Calculated properties

amorphous SiO2 with free surface OH in reconstructed form, with HF added at 5.5 per nm², recoil ejection of HF from the surface, 0 K, 1.45 nm² cell, one trajectory, 1.144 eV kick of HF as one unit along the outward surface normal, not covalently bound, F 2.78 Å beneath the topmost atom | r2SCAN molecular dynamics (remark: may be off, as the trajectory didn't conserve energy well; a learned potential made the glass) | rise in potential energy 134.8 fs into the simulation 0.49 eV | rise in potential energy 163.3 fs into the simulation 0.59 eV | rise in potential energy 197.8 fs into the simulation 0.63 eV
initially clean MgO(100) in which O is replaced by 2 F, 0.7 per square nanometre, recoil ejection of F from the surface, outermost surface F, 2-fold coordinated to Mg, one run after a 7.186 eV kick straight out along the normal, lateral cell area 1.41 nm², 0 K | r2SCAN molecular dynamics | rise in potential energy 6.42 fs into the simulation 0.73 eV | rise in potential energy 13.35 fs into the simulation 1.78 eV | rise in potential energy 19.68 fs into the simulation 2.44 eV | rise in potential energy 27.95 fs into the simulation 2.96 eV | rise in potential energy 35.35 fs into the simulation 3.31 eV